Cu2CdGe3S8 (space group P-4), light: sun, lifetime: 1, gap: HSE06, bands: semilocal by HSE06, with r2SCAN's spin-orbit correction -> calculated cell absorber Eg 2.28 eV
sodium bismuth disulfide (space group Fd-3m) by HSE06 with spin-orbit coupling -> Eg,dir − Eg (HSE06+SOC) 0.33 eV, spin–orbit lowering of the HSE06 gap Eg 0.76 eV
LiScS2 (lithium scandium sulfide) (space group R-3m) by DFT-r2SCAN -> hydrogenic donor binding energy 35.3 meV, donor Bohr radius 10.4 Å, static relative permittivity εr screening a point charge 19.0
Co2ScO2(BO3) (space group Pbam) by DFT-r2SCAN (remark: the magnetic order is undecided) -> net spin moment 0.00 μB/atom